Calculated properties

With PET-OMAD-S (machine-learned potential), we obtain for Ca3Sn2PbTe6 [C2/m, no. 12] (+1% (001) biaxial strain) (remark: without LO-TO splitting) a maximum zone-center phonon frequency (no LO-TO splitting) of 163 cm^-1. Calculations on Ta2CSi [Pmn21] with PBEsol yield a formation energy of -0.42 eV per atom. With PBEsol+DMFT, we obtain for VMo [Pm-3m, no. 221] a largest paramagnetic-state d-shell local moment at long times of 0.135 μ_B, a max. d-shell μ_inst of 1.808 μ_B and a quasiparticle mass enhancement of 1.156. With PBEsol, we obtain for Zr2NbAg [P4/mmm, no. 123] an elastic Debye temperature θD of 260.0 K. Calculations on PbHg5S2Te4 [P3m1, no. 156] with MACE-MPA-0 (machine-learned potential) (remark: without LO-TO splitting) yield a maximum zone-center phonon frequency (no LO-TO splitting) of 230 cm^-1. With LDA, we obtain for TiNbRh4Al2 [Pmm2, no. 25] (in the unit cell of TiNbCo4Al2) (remark: doubtful: the average over energy may be far from the value at the Fermi level itself, and can even change the other way) a D(E) averaged from about 0.2 eV below to about 0.2 eV above EF of 0.646 states/eV per atom. Calculations on YRhInGa4 [P4/mmm, no. 123] with PBEsol (remark: without LO-TO splitting) yield a maximum zone-center phonon frequency (no LO-TO splitting) of 233 cm^-1. With vdW-DF2, we obtain for BaGeO [R-3m, no. 166] a mean atomic volume of 28.5 A^3/atom. With v2-sregTM, we obtain for WRu [Pm-3m, no. 221] a D(E) averaged from about 0.2 eV below to about 0.2 eV above EF of 1.351 states/eV per atom, an average electron speed at the Fermi level of 4.277 10⁵ m/s, a spin polarisation near the Fermi level of 26.42 % and a largest local magnetic moment (spin contribution) of 0.599 μ_B. Calculations on KSrRhF6 [P312, no. 149] with HISS yield a computed band gap of 5.93 eV. With r2SCAN-L, we obtain for CuAgP [F-43m, no. 216] a D(E) averaged from about 0.4 eV below to about 0.4 eV above EF of 0.453 states/eV per atom and a ΔE_mix vs. Fm-3m Cu2P and Fm-3m Ag2P of 96.92 meV/atom. Calculations on ordered Zr0.75Ti0.25Se0.5Te1.5 [P2/m, no. 10] (+2% (001) biaxial strain) with LDA yield a D(E) averaged from about 0.4 eV below to about 0.4 eV above EF of 0.395 states/eV per atom.